Simulation summary

Ni5ZnAl6 (Cmmm) by r2SCAN => interband ε_2 at 0.5 eV 44, interband ε_2 at 0.75 eV 20, interband ε_2 at 1 eV 9.7, interband ε_2 at 1.25 eV 7.4, interband ε_2 at 1.5 eV 7.2, interband ε_2 at 2 eV 18
Nb4GaC2S (No. 187) by r2SCAN => interband ε_2 at 3 eV 14, interband ε_2 at 5 eV 9.7
Ca2IrCuGa (No. 44) by r2SCAN => interband ε_2 at 3 eV 9.6, interband ε_2 at 5 eV 4.2
LaYIr2Ga4 (Amm2) by r2SCAN => interband ε_2 at 3 eV 16, interband ε_2 at 5 eV 8.8
Ba2FePtO6 (No. 225) by r²SCAN+U => interband ε_2 at 3 eV 3.4, interband ε_2 at 5 eV 3.3
Ca3Pd4Sb4 (No. 71) by r2SCAN => interband ε_2 at 3 eV 12, interband ε_2 at 5 eV 5.9
Ta2WFe (Fm-3m) by r2SCAN => interband ε_2 at 0.5 eV 59, interband ε_2 at 0.75 eV 53, interband ε_2 at 1 eV 54, interband ε_2 at 1.25 eV 42, interband ε_2 at 1.5 eV 36, interband ε_2 at 2 eV 44
SrCaRhSi (No. 160) by r²SCAN+rVV10 => interband ε_2 at 0.5 eV 55, interband ε_2 at 0.75 eV 17, interband ε_2 at 1 eV 8.3, interband ε_2 at 1.25 eV 12, interband ε_2 at 1.5 eV 10, interband ε_2 at 2 eV 6.0